Simulation summary

| Formula | Symmetry | Case | Theory | Surface energy of the most stable face and termination under the most C-rich conditions [J/m2] | Work function ϕ (energetically favoured facet and termination, most carbon-rich conditions) [eV] |
|---|---|---|---|---|---|
| LuB2C2 | P4/mbm | rich: C | r²SCAN | 1.15 | 5.51 |